crystal; space group; case; functional; net Bader charge [e]; minimum Si-Si distance [Å]
Si; Fd-3m; (111) surface plane, 28.3 Å thick slab, cleaved between atomic layers 2.36 Å apart, reconstructed in a 3.85 × 6.66 Å surface cell, Si atom 0.47 Å below the topmost atom; r²SCAN; -0.30; 2.279